Crystal & Symmetry & Functional & Result \\
\hline
TbNi2Si2 & I4/mmm & r²SCAN & superconducting energy gap in the absence of 4f moments 0.067 meV; London penetration length excluding 4f moments 46 nm; superconducting coherence length without 4f magnetic moments 1000 nm; renormalized Sommerfeld coefficient γ_0(1 + λ_ep) 11 mJ/(K² mol of formula units); total DOS at the Fermi level (both spins) 0.68 per eV per atom; ω_p 5.1 eV \\
tetragonal Tm2Ni2Sn & #127 & r²SCAN & superconducting energy gap in the absence of 4f moments 0.025 meV; London penetration length excluding 4f moments 54 nm; superconducting coherence length without 4f magnetic moments 3000 nm; renormalized Sommerfeld coefficient γ_0(1 + λ_ep) 8.9 mJ/(K² mol of formula units); total DOS at the Fermi level (both spins) 0.55 per eV per atom; ω_p 4.3 eV \\
CaBe2Ge2-type SmNi2As2 & - & r²SCAN & superconducting energy gap in the absence of 4f moments 0.095 meV; superconducting gap spread without 4f moments 150 %; London penetration length excluding 4f moments 60 nm; superconducting coherence length without 4f magnetic moments 820 nm; renormalized Sommerfeld coefficient γ_0(1 + λ_ep) 5.7 mJ/(K² mol of formula units); total DOS at the Fermi level (both spins) 0.33 per eV per atom \\
tetragonal NdRhSi3 & #107 & r²SCAN & superconducting energy gap in the absence of 4f moments 0.26 meV; superconducting gap spread without 4f moments 59 %; London penetration length excluding 4f moments 56 nm; superconducting coherence length without 4f magnetic moments 340 nm; renormalized Sommerfeld coefficient γ_0(1 + λ_ep) 5.7 mJ/(K² mol of formula units); total DOS at the Fermi level (both spins) 0.32 per eV per atom \\
hexagonal HoRu3B2 & #191 & r²SCAN & superconducting energy gap in the absence of 4f moments 0.57 meV; superconducting gap spread without 4f moments 110 %; London penetration length excluding 4f moments 57 nm; superconducting coherence length without 4f magnetic moments 90 nm; renormalized Sommerfeld coefficient γ_0(1 + λ_ep) 14 mJ/(K² mol of formula units); total DOS at the Fermi level (both spins) 0.58 per eV per atom \\
orthorhombic ErCoSi2 & #63 & r²SCAN & superconducting energy gap in the absence of 4f moments 0.15 meV; superconducting gap spread without 4f moments 56 %; London penetration length excluding 4f moments 50 nm; superconducting coherence length without 4f magnetic moments 550 nm; renormalized Sommerfeld coefficient γ_0(1 + λ_ep) 5.8 mJ/(K² mol of formula units); total DOS at the Fermi level (both spins) 0.42 per eV per atom \\
HoGa3 & Pm-3m & r²SCAN & superconducting energy gap in the absence of 4f moments 0.54 meV; superconducting gap spread without 4f moments 29 %; London penetration length excluding 4f moments 35 nm; superconducting coherence length without 4f magnetic moments 210 nm; renormalized Sommerfeld coefficient γ_0(1 + λ_ep) 7.1 mJ/(K² mol of formula units); total DOS at the Fermi level (both spins) 0.44 per eV per atom \\
tetragonal Ho2Pd2Pb & #127 & r²SCAN & superconducting energy gap in the absence of 4f moments 0.024 meV; London penetration length excluding 4f moments 53 nm; superconducting coherence length without 4f magnetic moments 3700 nm; renormalized Sommerfeld coefficient γ_0(1 + λ_ep) 7.9 mJ/(K² mol of formula units); total DOS at the Fermi level (both spins) 0.48 per eV per atom; ω_p 4.4 eV \\
AuCu3-type TmTl3 & - & r²SCAN & superconducting energy gap in the absence of 4f moments 0.24 meV; superconducting gap spread without 4f moments 18 %; London penetration length excluding 4f moments 37 nm; superconducting coherence length without 4f magnetic moments 520 nm; renormalized Sommerfeld coefficient γ_0(1 + λ_ep) 7.5 mJ/(K² mol of formula units); total DOS at the Fermi level (both spins) 0.48 per eV per atom \\
tetragonal SmIr2Ge2 & #129 & r²SCAN & superconducting energy gap in the absence of 4f moments 0.43 meV; superconducting gap spread without 4f moments 38 %; London penetration length excluding 4f moments 64 nm; superconducting coherence length without 4f magnetic moments 140 nm; renormalized Sommerfeld coefficient γ_0(1 + λ_ep) 9.7 mJ/(K² mol of formula units); total DOS at the Fermi level (both spins) 0.48 per eV per atom \\